compound; symmetry; system; functional; work function [eV]
SrMnCuGe2 (001); No. 119; Ge termination above MnCu; r2SCAN; 4.87